Computed values

Formula	System	Functional	Remark	Result
reaction TiCpCl3* → TiCpCl2* + Cl* on Si-terminated TiSi(210) (axes b < c < a)	-	rev-vdW-DF2	-	Ti-Cl distance in the transition state (breaking bond) 3.17 Å; magnitude of the transition state's imaginary frequency (rigid slab) 66 cm-1; net Bader charge on the adsorbate in the transition state -0.69 e; zero-point correction to the forward barrier -0.01 eV
bond-breaking step that turns adsorbed Ti(NH$_{3}$)Cl into adsorbed Ti(NH$_{3}$) plus chlorine adatom on N/Ti-terminated TiN(100)	-	rev-vdW-DF2	-	Ti-Cl distance in the transition state (breaking bond) 4.22 Å; magnitude of the transition state's imaginary frequency (rigid slab) 18 cm-1; net Bader charge on the adsorbate in the transition state 0.11 e; zero-point correction to the forward barrier -0.01 eV
the reaction Ti(CH3)Cl3* + AlH3* → Ti(CH3)Cl2* + AlH3Cl* on Al-terminated γ-TiAl(110)	-	rev-vdW-DF2	-	Ti-Cl distance in the transition state (breaking bond) 3.57 Å; Cl-Al distance in the transition state (forming bond) 2.36 Å; magnitude of the transition state's imaginary frequency (rigid slab) 123 cm-1; net Bader charge on the adsorbate in the transition state -2.19 e; zero-point correction to the forward barrier 0.01 eV
surface step TiCl$_{4}$* + Al* ⟶ TiCl$_{3}$* + AlCl* on Al$_{3}$Ti(110) terminated by Al	-	rev-vdW-DF2	-	Ti-Cl distance in the transition state (breaking bond) 2.98 Å; Cl-Al distance in the transition state (forming bond) 2.45 Å; magnitude of the transition state's imaginary frequency (rigid slab) 97 cm-1; net Bader charge on the adsorbate in the transition state -1.60 e; zero-point correction to the forward barrier -0.02 eV
decomposition of adsorbed TiCl$_{4}$ to adsorbed TiCl$_{3}$ and adsorbed Cl on silicon-terminated C54 TiSi$_{2}$(111) with 17.6 preadsorbed titanium atoms per square nanometer	1.36 nm² cell	rev-vdW-DF2	the program warned about an electronic state	Ti-Cl distance in the transition state (breaking bond) 3.40 Å; magnitude of the transition state's imaginary frequency (rigid slab) 76 cm-1; net Bader charge on the adsorbate in the transition state -2.20 e; zero-point correction to the forward barrier -0.01 eV